Simulation summary

compound, case, theory, remark, result
SiH3(NiPr2) adsorbed on the clean Mo(110) surface, "coverage 0.89 per nm², intact", rev-vdW-DF2, "at best metastable, as a reacted form is lower in r2SCAN+rVV10", "shortest interfacial Si-Mo bond, adsorbate Si to substrate Mo 2.56 angstrom"
adsorbed SiH3Cl on the Mo–Si-terminated t-MoSi2(110) surface (t = tetragonal), -, rev-vdW-DF2, -, nearest-neighbour Si_ads–Mo_surf distance 2.52 angstrom; nearest-neighbour H_ads–Mo_surf distance 1.81 angstrom; nearest-neighbour Cl_ads–Mo_surf distance 2.58 angstrom; max. Si-H bond length (adsorbate) 1.76 angstrom; Si-Cl bond length of the adsorbed species 2.42 angstrom